Calculated properties

Compound  System  Functional  Remark  Segregation energy from a substitutional site in bulk TiSi2 (negative if bound) (most stable site) [eV]
P substitution for Ti at the (011) TB of C54 TiSi2  areal solute density 1/1.13 nm⁻², indices referred to a cell with a < b < c  DFT-PBEsol  not checked against measurements  -0.87